{"formula": "Si: the Si(001) surface with 1 B and 3 Ge added, and 1 Si removed, structure 8031fc", "xc": "PBEsol", "energy change from the start [eV]": -1.54}